[rev-vdW-DF2] HCOOH* → COOH* + H* on acac-precovered Ir(211) (1.6 acac/nm²), 1.82 nm² cell, acac: acetylacetonate (remark: the layer has a lower arrangement that the search missed; counts from the reactant's rearranged layer; the top may be too high, as its layer is in a higher form than the reactant's; the search may have missed a lower arrangement of the layer): breaking C-H bond distance at the TS = 1.20 Å, ν_imag of the transition state (magnitude, slab frozen) = 225 cm^-1, transition-state net Bader charge of the adsorbate = -0.30 e, E_ZPE(TS) − E_ZPE(IS) = -0.09 eV
[rev-vdW-DF2] the reaction cyclo[C(CH)CHCHCHCH]* → cyclo[C(C)CHCHCHCH]* + H* on Rh(100): breaking C-H bond distance at the TS = 1.56 Å, ν_imag of the transition state (magnitude, slab frozen) = 770 cm^-1, transition-state net Bader charge of the adsorbate = -0.47 e, E_ZPE(TS) − E_ZPE(IS) = -0.13 eV